DFT results

According to r2SCAN, harmonic, CaPo (Fm-3m) has a lowest optical phonon at Γ (negative if imaginary) by r2SCAN of 143 cm⁻¹, a highest phonon at Γ without the LO shift by r2SCAN of 143 cm⁻¹, a lowest phonon among the waves that double the cell (negative if imaginary) by r2SCAN of 42 cm⁻¹, a most imaginary phonon (negative, or 0 if there is none) by r2SCAN of 0 cm⁻¹, a top of the phonon spectrum by r2SCAN of 210 cm⁻¹ and a mean phonon frequency by r2SCAN of 106 cm⁻¹.

At the r2SCAN+U level, Li1 O4 Rb2 V1 (F-43m, #216) shows a density of 3.52 g/cm³ and an energy above competing phases of 89 meV/atom.

According to r²SCAN, ZnRe2N4 (P63/mmc) has a bulk modulus of 220 GPa.

At the r²SCAN level, Nb3 Re1 (331) (Fm-3m, #225) shows a surface energy of 2.86 J/m2.

According to r²SCAN, Ru1 Sn4 Te2 (P-3m1, #164) has a formation energy of -0.07 eV/atom.

At the r2SCAN+rVV10 level, ordered Mg0.5Hg0.25Zn0.25Se (I-42m, #121) shows a calculated least direct gap of 1.62 eV.

According to r²SCAN, Fe1 Ga7 Ni24 (100) (Pm-3m, #221) has a surface energy of 2.20 J/m2.

At the r²SCAN level, the (0001) surface of AuB6N4 (P-3) shows a surface energy of 0.06 J/m2.

According to r²SCAN, Nb1 O16 Tl2 V5 (P2_1/m, #11) has a shear modulus of 12 GPa and a Young's modulus of 28 GPa.

At the r²SCAN level, Cs1 O2 Sc1 (0001) (P6_3/mmc, #194) shows a surface energy of 0.19 J/m2.

At the r²SCAN level, Cs2PbTiO4 (R-3m) shows a density of 5.09 g/cm³, an energy above competing phases of 19 meV/atom and a cohesive energy of 4.79 eV/atom.

According to r2SCAN+rVV10, Ge2 Rb2 Se5 (R3, #146) has a density of 3.79 g/cm³ and a cohesive energy of 3.36 eV/atom. Measurements on Ge2 Rb2 Se5 (phase not stated) find a density of 4.04 g/cm³ (calculated from X-ray cell).

According to optB86b-vdW, 2H-YCuO2 (P6_3/mmc, #194) has a volume of 15.3 Å³/atom.

At the r²SCAN level, Ga2 O5 Sr2 (P2_1/c, #14) shows a formation energy of -2.51 eV/atom.

According to r²SCAN, Ga1 Sn2 Y1 (001) (Cmcm, #63) has a work function of 4.05 eV.

According to r²SCAN, Hf1 In1 Rh2 (213) (I4/mmm, #139) has a work function of 4.25 eV.

At the r²SCAN level, Cu3 Hf1 (11-20) (P6_3/mmc, #194) shows a surface energy of 1.85 J/m2.

According to HSE, As4 Ba4 O3 Zn5 (C222_1, #20) has a calculated least direct gap of 0.93 eV.

At the r2SCAN+rVV10 level, Li3SbSe4 (Pmn21) shows a net magnetic moment of 0.00 μB/atom.

At the r2SCAN+rVV10 level, Cs2Hg2I4Br2·H2O (111) (Pc, #7) shows a surface energy of 0.22 J/m2.

According to HSE, Cu6 O8 Pt1 (C2/m, #12) has a formation energy of -0.56 eV/atom.

According to r²SCAN, La1 N8 Ti7 (Fm-3m, #225) has a net magnetic moment of 0.00 μB/atom.

According to r²SCAN, In2 Pd1 Pt1 (P-3m1, #164) has a bulk modulus of 127 GPa.

According to r²SCAN, La3Ni4Br (R-3m) (remark: the magnetic order is undecided) has a net magnetic moment of 0.00 μB/atom.